Calculated properties

| compound | symmetry | system | functional | remark | result |
|---|---|---|---|---|---|
| Sc4Ti2MgZnN2 | I4/mmm | - | MACE-MPA-0 (machine-learned potential) | - | average volume per atom 17 Å3/atom |
| CuO₂SSi | Pmc2₁, #26 | - | rVV10 | - | formation enthalpy -1.4 eV atom⁻¹ |
| C₃NbSiW | P3m1, #156 | -0.8% equibiaxial strain in (101̄0) | DFT (LDA) | - | average volume per atom 12 Å3/atom |
| AsHf | P4/nmm, #129 | - | HISS | - | theoretical E_gap 0.0 eV |
| AuCuSe₄SiZn | I4̄, #82 | - | PET-MAD-S 1.6 (machine-learned potential) | without LO-TO splitting | highest optical phonon frequency at Γ 369 cm-1 |
| ordered Hf₀.₇₅Zr₀.₂₅C | Pm3̄m, #221 | - | DFT (PBEsol) | - | formation enthalpy -1.0 eV atom⁻¹ |
| Ag₃NbSe₄ | P4̄3m, #215 | - | optB88-vdW | - | average volume per atom 30 Å3/atom |
| AlFeGaRh₃ | I4/mmm, #139 | - | PBEsol+DMFT | - | max. long-lived d moment (PM state) 2.993 Bohr magnetons; max. instantaneous d moment 3.115 Bohr magnetons |
| PbSnTe₂ | P4/mmm, #123 | - | hybrid DFT (HSE06) | - | volumetric mass density 7.227 g/cm3; ⟨d_NN⟩ 3.220 Å; mean bond length at the Pb site for 6-fold coordination 3.220 Å; mean bond length at the Sn site for 6-fold coordination 3.220 Å |
| BrCaO₆Tl | P312, #149 | - | PBEsol+D3(BJ) | doubtful | orientationally averaged electronic relative permittivity ε_r,∞ 4.449; long-wavelength refractive index n_∞ averaged over polarisation directions 2.109 |
| Zr2PbGeS6Se2 | Cm | +0.5% biaxial strain in the (100) plane | r2SCAN+D3(BJ) | - | average volume per atom 24 Å3/atom |
| CdMn₄Nb | F4̄3m, #216 | using the NbMn₄In cell parameters | PBEsol+DMFT | - | theoretical E_gap 0.0 eV |
| ordered ScTe₀.₅S₀.₅ | R3m, #160 | - | r2SCAN+SOC | - | average Fermi velocity 2.805 10⁵ m/s |
| NbZn₂ | Immm, #71 | using the NbPd₂ cell parameters | r2SCAN+rVV10 | - | average DOS within approximately ±0.2 eV of the Fermi level 0.921 states/eV per atom; average Fermi velocity 3.175 10⁵ m/s |
| GdSiO | C2/m | +2% uniaxial strain along [11-20], other dimensions held | r2SCANh | - | maximum spin magnetic moment on a single atom 6.941 Bohr magnetons; energy difference ΔE with respect to the unstrained lattice 4.556 meV/atom; axial stress under uniaxial loading (tensile positive) 4.038 GPa |
| B₂NiY | Amm2, #38 | +1.5% [100] uniaxial strain | SCAN+rVV10 | - | average DOS within approximately ±0.2 eV of the Fermi level 0.554 states/eV per atom; average Fermi velocity 2.884 10⁵ m/s; energy difference ΔE with respect to the unstrained lattice 1.897 meV/atom; axial stress under uniaxial loading (tensile positive) 2.511 GPa |